Q: What does GFN1-xTB (tight binding) give for tetragonal Pb₂SeTe in P4/mmm?
A: The E − E(Imma ordering) is 27.39 meV per atom.